Computed values

At the HSE06@PBE level, a nanosheet of S1 Se3 W2 in Pmc21, No. 26 (2-layer) shows a calculated energy band gap of 1.7 eV.